Calculated properties

ZrWS2Te2 (space group P3m1)
functional: rev-vdW-DF2
remark: without LO-TO splitting
highest zone-center phonon frequency: 366 cm⁻¹

SiBr2Cl (space group C2/m)
functional: MACE-MPA-0+D3(BJ) (machine-learned potential)
volume: 33.5 Å³ per atom

In2GaP3 (space group I-4m2)
functional: mBEEF
computed smallest direct gap: 1.303 eV

Li2Mg2InGaO6 (space group C2)
functional: HSE
computed band gap: 4.69 eV